Computed values

Mo2Si3C5 [Imm2] | r2SCAN | calculated density: 4.860 g cm⁻³ | average nearest-neighbour interatomic distance: 1.920 Å | a-axis lattice constant: 3.177 Å | b lattice parameter: 15.29 Å | lattice constant c: 4.730 Å | mean separation ⟨d⟩ between molybdenum and its 4 closest neighbors: 2.062 Å
Ga6As4PSb [P1] | HSE06 | calculated density: 5.099 g cm⁻³ | average nearest-neighbour interatomic distance: 2.438 Å | a-axis lattice constant: 6.999 Å | b lattice parameter: 7.002 Å | lattice constant c: 7.072 Å | mean separation ⟨d⟩ between phosphorus and its 4 closest neighbors: 2.404 Å
orthorhombic La4SOSe4 [No. 38] | PBEsol | calculated density: 5.987 g cm⁻³ | average nearest-neighbour interatomic distance: 2.724 Å | a-axis lattice constant: 9.279 Å | b lattice parameter: 4.127 Å | lattice constant c: 13.32 Å | mean separation ⟨d⟩ between sulfur and its 4 closest neighbors: 2.830 Å
triclinic Ti4CN2 [No. 1] | r2SCAN | calculated density: 4.995 g cm⁻³ | average nearest-neighbour interatomic distance: 2.062 Å | a-axis lattice constant: 5.752 Å | b lattice parameter: 5.816 Å | lattice constant c: 5.978 Å | mean separation ⟨d⟩ between titanium and its 4 closest neighbors: 2.103 Å
monoclinic AlLaSiO5 [No. 15] | HSE06 | calculated density: 4.977 g cm⁻³ | average nearest-neighbour interatomic distance: 1.759 Å | a-axis lattice constant: 6.598 Å | b lattice parameter: 8.774 Å | lattice constant c: 6.759 Å | conventional unit cell angle β: 110.9 deg
CoPTe [Pbca] | HSE06 | calculated density: 7.226 g cm⁻³ | average nearest-neighbour interatomic distance: 2.324 Å | a-axis lattice constant: 5.806 Å | b lattice parameter: 5.922 Å | lattice constant c: 11.63 Å | mean separation ⟨d⟩ between tellurium and its 4 closest neighbors: 2.538 Å
monoclinic W2V9 [No. 12] | r2SCAN | calculated density: 9.057 g cm⁻³ | average nearest-neighbour interatomic distance: 2.569 Å | a-axis lattice constant: 12.47 Å | b lattice parameter: 4.286 Å | lattice constant c: 6.552 Å | conventional unit cell angle β: 120.1 deg
tetragonal Np2SO [No. 123] | PBEsol | calculated density: 12.83 g cm⁻³ | average nearest-neighbour interatomic distance: 2.563 Å | mean separation ⟨d⟩ between sulfur and its 6 closest neighbors: 2.566 Å | mean separation ⟨d⟩ between oxygen and its 6 closest neighbors: 2.566 Å
AgCdGaTeSe2 [Cc] | HSE06 | calculated density: 5.646 g cm⁻³ | average nearest-neighbour interatomic distance: 2.534 Å | a-axis lattice constant: 7.529 Å | b lattice parameter: 12.92 Å | lattice constant c: 7.497 Å | conventional unit cell angle β: 111.8 deg
monoclinic Zr2Hf2S3O3 [No. 8] | r2SCAN | calculated density: 7.156 g cm⁻³ | average nearest-neighbour interatomic distance: 2.277 Å | a-axis lattice constant: 5.898 Å | b lattice parameter: 9.883 Å | lattice constant c: 5.791 Å | conventional unit cell angle β: 110.0 deg
Sn4Ge4SeSTe6 [Cm] | r2SCAN+rVV10 | calculated density: 5.940 g cm⁻³ | average nearest-neighbour interatomic distance: 2.689 Å | a-axis lattice constant: 9.391 Å | b lattice parameter: 8.337 Å | lattice constant c: 12.54 Å | conventional unit cell angle β: 110.8 deg
orthorhombic MoVTi4 [No. 38] | r2SCAN | calculated density: 5.821 g cm⁻³ | average nearest-neighbour interatomic distance: 2.681 Å | a-axis lattice constant: 3.136 Å | b lattice parameter: 4.524 Å | lattice constant c: 13.60 Å | mean separation ⟨d⟩ between vanadium and its 8 closest neighbors: 2.791 Å
Zr6IrBiSb [P-6] | r2SCAN | calculated density: 8.873 g cm⁻³ | average nearest-neighbour interatomic distance: 2.866 Å | a-axis lattice constant: 7.929 Å | lattice constant c: 3.679 Å | mean separation ⟨d⟩ between antimony and its 9 closest neighbors: 3.008 Å | mean separation ⟨d⟩ between bismuth and its 9 closest neighbors: 3.070 Å
orthorhombic Ir4RuSc6 [No. 71] | r2SCAN | calculated density: 9.671 g cm⁻³ | average nearest-neighbour interatomic distance: 2.755 Å | a-axis lattice constant: 4.568 Å | b lattice parameter: 6.276 Å | lattice constant c: 13.65 Å | mean separation ⟨d⟩ between iridium and its 8 closest neighbors: 2.774 Å
BaSr2RuSb2O6 [P3m1] | r2SCAN | calculated density: 6.528 g cm⁻³ | average nearest-neighbour interatomic distance: 2.208 Å | a-axis lattice constant: 5.709 Å | lattice constant c: 6.788 Å | mean separation ⟨d⟩ between barium and its 6 closest neighbors: 2.826 Å | mean separation ⟨d⟩ between strontium and its 6 closest neighbors: 2.728 Å
tetragonal Ba4Rb3CsAs2Sb2 [No. 107] | HSE06 | calculated density: 3.814 g cm⁻³ | average nearest-neighbour interatomic distance: 3.405 Å | a-axis lattice constant: 8.259 Å | lattice constant c: 17.00 Å | average distance between each Cs atom and its closest neighbour: 3.609 Å | average distance between each Rb atom and its closest neighbour: 3.519 Å
orthorhombic TiAgYS4 [No. 74] | HSE06 | calculated density: 4.008 g cm⁻³ | average nearest-neighbour interatomic distance: 2.486 Å | a-axis lattice constant: 7.300 Å | b lattice parameter: 7.835 Å | lattice constant c: 10.80 Å | mean separation ⟨d⟩ between titanium and its 6 closest neighbors: 2.452 Å
monoclinic SnCdAg2TeS2Se [No. 8] | HSE06 | calculated density: 5.370 g cm⁻³ | average nearest-neighbour interatomic distance: 2.538 Å | a-axis lattice constant: 8.635 Å | b lattice parameter: 8.297 Å | lattice constant c: 7.525 Å | conventional unit cell angle β: 124.6 deg
tetragonal TaCu5AgRh [No. 123] | PBEsol (remark: doubtful: the cells may differ in a second way, such as a distortion that only some of them made, so their differences needn't come from the stated change) | calculated density: 11.13 g cm⁻³ | average nearest-neighbour interatomic distance: 2.597 Å | mean separation ⟨d⟩ between tantalum and its 12 closest neighbors: 2.656 Å
orthorhombic Ti3ScAsP [No. 38] | r2SCAN | calculated density: 5.005 g cm⁻³ | average nearest-neighbour interatomic distance: 2.645 Å | a-axis lattice constant: 5.234 Å | b lattice parameter: 5.231 Å | lattice constant c: 14.28 Å | mean separation ⟨d⟩ between arsenic and its 9 closest neighbors: 2.682 Å
Li4NbSnF12 [C2/m] | r2SCAN | calculated density: 4.070 g cm⁻³ | average nearest-neighbour interatomic distance: 1.987 Å | a-axis lattice constant: 10.38 Å | b lattice parameter: 8.498 Å | lattice constant c: 4.901 Å | conventional unit cell angle β: 118.1 deg
orthorhombic Mn2Pt5NiLa4Si8 [No. 42] | r2SCAN | calculated density: 8.883 g cm⁻³ | average nearest-neighbour interatomic distance: 2.583 Å | a-axis lattice constant: 8.427 Å | b lattice parameter: 8.428 Å | lattice constant c: 20.26 Å | mean separation ⟨d⟩ between nickel and its 4 closest neighbors: 2.294 Å
ullmannite-type IrSbSe | HSE06 | calculated density: 11.02 g cm⁻³ | average nearest-neighbour interatomic distance: 2.563 Å | a-axis lattice constant: 6.187 Å | mean separation ⟨d⟩ between antimony and its 4 closest neighbors: 2.601 Å; vs experiment: density 11.04 g/cm³ (pyrite type, 298 K, ordered, X-ray density), a = 6.184 Å (pyrite type, 298 K, ordered)
Ba2Au6Tl5In [Pm] | r2SCAN | calculated density: 11.79 g cm⁻³ | average nearest-neighbour interatomic distance: 2.942 Å | a-axis lattice constant: 8.184 Å | b lattice parameter: 4.730 Å | lattice constant c: 9.439 Å | conventional unit cell angle β: 90.55 deg